Simulation summary

Within rev-vdW-DF2, the reaction SiHN(C(CH$_3$)(NCH(CH$_3$)$_2$))(CH(CH$_3$)$_2$)* → SiN(C(CH$_3$)(NCH(CH$_3$)$_2$))(CH(CH$_3$)$_2$)* + H* on Ni/Si-terminated NiSi(010) (axes b < a < c) is found to have a TS Si···H distance (bond cleavage) of 1.89 Å, a modulus of the imaginary harmonic frequency of the transition structure on a rigid slab of 412 cm-1, a transition-state net Bader charge of the adsorbate of -1.33 e and a ZPE correction to E$_a$,fwd of -0.13 eV.
Within RPBE//r²SCAN+rVV10, the etch step (*Si)GeBr3 + H(g) → *Si• + GeHBr3(g) (H• breaking the last Ge-Si back bond, from the Ge side) on Si(111), with one H on each top Si atom (1.15 nm² cell) (remark: r2SCAN+rVV10 missed its lab check on barriers; its electronic state is in doubt; semilocal DFT tends to lower or remove radicals' barriers) is found to have an energy barrier of the back reaction from the adsorbed products of 1.40 eV and an overall energy barrier, desorption included (largest energy rise from any state to any later state) of 0.36 eV.
the aqueous Si–O cleavage intermediate of Si(OH)$_2$F-OSiH$_3$ (cluster model for SiO$_2$) with HF$_2$⁻ as the attacking species (1 further explicit water, etchant at 1 mol/L, associative path; at this point: adduct) was studied in ωB97M-V/SMD//B3LYP-D4, where its Si-O Wiberg bond order (bond to the leaving group) equals 0.67, its IAO-derived charge of the silicon center equals 1.95 e and its IAO partial charge of the leaving oxygen atom equals -1.03 e.
Within ωB97X-D3(BJ), the gas-phase oxidative addition PtCl2(CO)2 + HBr → PtHBrCl2(CO)2 is found to have a Br···H distance for the cleaved bond in the product of 2.85 Å, a Br–H Mayer bond order in the product (broken bond) of 0.00, a length of the newly formed Pt–Br bond in the product of 2.45 Å, a Mayer bond order of the product's new platinum–bromine bond of 0.75, a length of the newly formed Pt–H bond in the product of 1.53 Å and a Mayer bond order of the product's new platinum–hydrogen bond of 0.82.
Within transition-state theory on HSE06-D3(BJ)//r²SCAN+rVV10 with a ωB97M-V cluster correction, the reaction N-SiH(NH2)2* + NH3 → N-Si(NH2)3* + H2 (co-reactant's ligand exchange; following N-H* + SiH2Cl2 → N-SiH2Cl* + HCl and then N-SiH2Cl* + NH3 → N-SiH2(NH2)* + HCl and then N-SiH2(NH2)* + NH3 → N-SiH(NH2)2* + H2; the grafted Si is bonded to one NH of the surface) on β-Si$_3$N$_4$(0001) functionalized with 6.0 NH$_2$ and 6.0 NH per square nanometer (A$_{cell}$ = 1.50 nm²) (remark: r2SCAN+rVV10 missed its lab check on barriers; a higher saddle may lie on the way) is found to have a log10(k$_f$/s⁻¹) at 300 °C starting from the adsorbed pre-reaction complex of -2.9 and a log10(k$_f$/s⁻¹) at 400 °C starting from the adsorbed pre-reaction complex of -0.8.
Within HSE06, the lanthanum-gallium pair ($\mathrm{La_{Al}}$–$\mathrm{Ga_{Al}}$) in α-aluminum oxide (R$\bar{3}$c) (charge +2, spin 1, about C1 symmetry, nucleus: O with 3 Al at 1.86 to 1.95 Å, 1 O at 2.11 Å and 1 La at 2.23 Å, 5.31 Å from the atom with the most spin) is found to have a ¹⁷O HFC principal value A$_{ii}$ (lowest in magnitude) of -7.01 MHz, a ¹⁷O A-tensor eigenvalue of intermediate magnitude of -7.32 MHz, a ¹⁷O principal hyperfine coupling constant (largest in magnitude) of -92.6 MHz and a core-polarisation term of the isotropic ¹⁷O HFCC of 23.9 MHz.
Within optB88-vdW//rev-vdW-DF2, the Al[N(CH$_3$)$_2$]2 adsorbate on the Al-terminated Ni$_2$Al$_3$(10$\bar{1}$1) slab (remark: the same calculation in rev-vdW-DF2 missed its lab check) is found to have a ΔE$_{form}$ (ref. Al(s), CH$_4$(g), NH$_3$(g), H$_2$(g)) of 0.96 eV.
Within HSE06, the carbon-carbon pair ($\mathrm{C_{N}}$–$\mathrm{C_{N}}$) in h-boron nitride (P6$_3$/mmc) (at the measured lattice, charge +1, spin 1/2, about C2v symmetry, nucleus: B with 3 N at 1.44 Å, 3.9 Å from the atom with the most spin) (remark: in a test radical the isotropic part was over 25% off the all-electron value) is found to have a boron-11 hyperfine tensor eigenvalue closest to zero of -2.56 MHz, a boron-11 HFC principal value (second largest in magnitude) of -4.76 MHz, a principal ¹¹B hyperfine coupling constant with the largest absolute value of -5.11 MHz and a core-polarization contribution to the ¹¹B isotropic hyperfine coupling constant of 0.60 MHz.